## Ba$_4$SnBi in I4$_1$/amd
r2SCAN results
resistivity times mean free path along worst axis: 75.0 ×10⁻¹⁶ Ω m²
spin polarisation of current: 98 %

## NaV$_3$Cl$_8$ in R$\bar{3}$m
r²SCAN+U+rVV10 results
resistivity times mean free path along worst axis: 430 ×10⁻¹⁶ Ω m²
spin polarisation of current: 100 %

## Ca$_4$ZrNb$_3$N$_8$ in R$\bar{3}$m
r2SCAN results
resistivity times mean free path along worst axis: 22.9 ×10⁻¹⁶ Ω m²

## Mn$_7$Ru$_6$ in C2
r2SCAN results
resistivity times mean free path along worst axis: 55.7 ×10⁻¹⁶ Ω m²